DFT results

[r2SCAN] tetragonal Zr2TiVMo4N3 (P4/mmm): calculated density = 8.13 g/cm³, formation energy ΔE_cp relative to the most competing phases = 60 meV per atom, cohesive energy per atom = 6.28 eV per atom, total DOS at the Fermi energy = 0.39 per eV per atom
[r2SCAN] monoclinic Cs2AgCu2Fe2TaSe8 (P2): calculated density = 4.75 g/cm³, formation energy ΔE_cp relative to the most competing phases = 50 meV per atom, cohesive energy per atom = 3.83 eV per atom
[r2SCAN] In2AlO4 (P-3m1): calculated density = 6.27 g/cm³, formation energy ΔE_cp relative to the most competing phases = 50 meV per atom, cohesive energy per atom = 5.06 eV per atom, total DOS at the Fermi energy = 0.02 per eV per atom
[r2SCAN+U] MgTi3O4 (P-1): calculated density = 4.49 g/cm³, formation energy ΔE_cp relative to the most competing phases = 44 meV per atom